Computed values

Compound, Space group, Method, Remark, Result, expt.
tetragonal CSe2, P42/mnm, optB88-vdW, doubtful, harmonic average of the effective mass of holes over crystal directions 0.962 m_0, -
open-framework Si (Si24), -, r²SCAN, -, harmonic average of the effective mass of holes over crystal directions 0.297 m_0, Si (Fd-3m): hole mass 0.54 m_e
orthorhombic MgCd3Se2Te2, Cmm2, r²SCAN, -, harmonic average of the effective mass of holes over crystal directions 0.302 m_0; median energy of optical transitions 5.113 eV, -
monoclinic CaTiAs2O8, C2/m, r²SCAN, doubtful, harmonic average of the effective mass of holes over crystal directions 3.288 m_0, -